Computed values

Zr3W2 (I4/mmm), -1.6% uniaxial strain along [001] by r2SCAN => volume 19.7 Å³ per atom
InAl₂BP₄ (Imm2) by MACE-MPA-0 (machine-learned potential) => volume 19.6 Å³ per atom